{"formula": "AgPd₃Ca₄", "sg": "P4/mmm, no. 123", "xc": "r²SCAN", "density of states at the Fermi level [per eV per atom]": 0.28}
{"formula": "Rh₅Sc₂Si", "sg": "Pbam, no. 55", "xc": "r²SCAN", "density of states at the Fermi level [per eV per atom]": 0.51}
{"formula": "Zn₃CuLa₄", "sg": "P4/mmm, no. 123", "xc": "r²SCAN", "density of states at the Fermi level [per eV per atom]": 0.96}
{"formula": "Pd₃IrBa₈", "sg": "C222, no. 21", "xc": "r²SCAN", "density of states at the Fermi level [per eV per atom]": 0.57}
{"formula": "Al₂Ga₇Mg₂", "sg": "P-1, no. 2", "xc": "r²SCAN", "density of states at the Fermi level [per eV per atom]": 0.35}
{"formula": "Ru₄MnV₃", "sg": "R-3m, no. 166", "xc": "r²SCAN", "density of states at the Fermi level [per eV per atom]": 0.56}
{"formula": "Tl₂Cs₄O", "sg": "R-3m, no. 166", "xc": "r²SCAN", "density of states at the Fermi level [per eV per atom]": 0.36}
{"formula": "Y2Pd4CuP3", "sg": "P-4m2", "xc": "r²SCAN", "density of states at the Fermi level [per eV per atom]": 0.37}
{"formula": "Ga₃MnSc₂", "sg": "Fmmm, no. 69", "xc": "r²SCAN", "density of states at the Fermi level [per eV per atom]": 0.46}
{"formula": "Ga₆Ag₃Mg", "sg": "Cmc2₁, no. 36", "xc": "r²SCAN", "density of states at the Fermi level [per eV per atom]": 0.31}
{"formula": "Ga₃Au₂Zr₂", "sg": "Cmcm, no. 63", "xc": "r²SCAN", "density of states at the Fermi level [per eV per atom]": 0.37}
{"formula": "Pt₂ScCa", "sg": "P4/mmm, no. 123", "xc": "r²SCAN", "density of states at the Fermi level [per eV per atom]": 0.44}
{"formula": "Ti₃Hf₂Sb₂", "sg": "C2/m, no. 12", "xc": "r²SCAN", "density of states at the Fermi level [per eV per atom]": 0.50}
{"formula": "Ba₆AsTe₂I₃", "sg": "C2/m, no. 12", "xc": "r2SCAN+rVV10", "density of states at the Fermi level [per eV per atom]": 0.39}
{"formula": "RuTc", "sg": "P-6m2, no. 187", "xc": "r²SCAN", "density of states at the Fermi level [per eV per atom]": 0.83}
{"formula": "Ag7In2Ga2", "sg": "C2/m", "xc": "r²SCAN", "density of states at the Fermi level [per eV per atom]": 0.26}